DFT-r2SCAN run on rhombohedral BiAlO3 (R3c) (remark: doubtful: it includes the strain energy of another functional's geometry) finished: formation energy = -2.34 eV per atom
MACE-MPA-0 (machine-learned potential) run on NaBiS₂ (I4₁/amd) finished: formation energy = -0.74 eV per atom
DFT-PBEsol run on fluorite-type SrCl2 (Fm-3m) finished: formation energy = -2.58 eV per atom [measured: formation enthalpy = -828.4 kJ/mol, or -2.862 eV/atom (298 K)]
DFT-PBEsol run on Ag₁₀SbPS₈ (Cm) finished: formation energy = -0.09 eV per atom
DFT (LDA) run on Sc4Fe3CoRh4 (P2/m) (remark: doubtful: it includes the strain energy of another functional's geometry) finished: formation energy = -0.51 eV per atom
PET-OMat-S (machine-learned potential) run on InGa₂Al₂As₅ (R3m) finished: formation energy = -0.35 eV per atom
MACE-MPA-0 (machine-learned potential) run on MgSiTe₃ (R3m) (remark: doubtful: it includes the strain energy of another functional's geometry) finished: formation energy = -0.22 eV per atom
DFT (LDA) run on Hf₂SSe₃ (Pm) (remark: doubtful: it includes the strain energy of another functional's geometry) finished: formation energy = -1.41 eV per atom
DFT-PBE run on hexagonal Pd₂Si (remark: doubtful: it includes the strain energy of another functional's geometry) finished: formation energy = -0.67 eV per atom [measured: formation enthalpy = -240.2 kJ/mol]
MACE-MPA-0 (machine-learned potential) run on LiNO₃ (R3̄c) finished: formation energy = -1.14 eV per atom [measured: formation enthalpy = -115.35 kcal/mol (298 K)]
DFT (LDA) run on Sc2HfZrCo4In2 (Amm2) finished: formation energy = -0.42 eV per atom
DFT-PBE run on Cs₂ScInF₆ (Fm3̄m) finished: formation energy = -3.06 eV per atom
DFT-PBEsol run on HfZrTi₂Nb₂N₆ (C2) finished: formation energy = -1.71 eV per atom
DFT-r2SCAN run on MgZnCd₄O₆ (Cm) (remark: doubtful: it includes the strain energy of another functional's geometry) finished: formation energy = -1.53 eV per atom
AM05 run on CdZn₃O₄ (Pm) finished: formation energy = -1.30 eV per atom
PET-MAD-S 1.6 (machine-learned potential) run on In₂Ga₂As₃Sb (Pm) finished: formation energy = -0.31 eV per atom
DFT-PBE run on AgCuCl2 (P3m1) finished: formation energy = -0.43 eV per atom
PET-MAD-S 1.6 (machine-learned potential) run on NbWMo₂ (Cmm2) finished: formation energy = -0.03 eV per atom
DFT-PBE run on HgZnSe₂ (R3m) finished: formation energy = -0.45 eV per atom
PET-OMat-S (machine-learned potential) run on HFeSe₂ (Pnnm) finished: formation energy = -0.12 eV per atom
PBE+D3 run on CsCl-type LiAg (remark: doubtful: it includes the strain energy of another functional's geometry) finished: formation energy = -0.22 eV per atom
DFT-PBE run on Ta₂Nb₄C₃ (P3̄m1) finished: formation energy = -0.59 eV per atom
MACE-MPA-0 (machine-learned potential) run on CaFe₂PAs (I4mm) finished: formation energy = -0.69 eV per atom
optB88-vdW run on Y₂ScGaAl₂N₆ (C2) (remark: doubtful: it includes the strain energy of another functional's geometry) finished: formation energy = -1.54 eV per atom
DFT-r2SCAN run on MgF₂ (Pa3̄) finished: formation energy = -3.82 eV per atom [measured: MgF2 (sellaite, P42/mnm): formation enthalpy = -1124.2 kJ/mol (298.15 K)]
SevenNet-l3i5 (machine-learned potential) run on MoAl₂ (Cmmm) finished: formation energy = -0.22 eV per atom
DFT (LDA) run on InBP2 (R3m) (remark: doubtful: it includes the strain energy of another functional's geometry) finished: formation energy = 0.13 eV per atom
DFT-PBEsol run on Zn2Sn2AsP3 (C2) finished: formation energy = -0.18 eV per atom
DFT-r2SCAN run on KNaGe₇ (P3m1) (remark: doubtful: it includes the strain energy of another functional's geometry) finished: formation energy = 0.10 eV per atom
DFT (LDA) run on GeSiO4 (C2221) finished: formation energy = -2.47 eV per atom
DFT-PBE run on LiAsSe₂ (C2/m) (remark: doubtful: it includes the strain energy of another functional's geometry) finished: formation energy = -0.54 eV per atom
DFT-PBEsol run on LiFeVO₄ (Cmcm) finished: formation energy = -2.00 eV per atom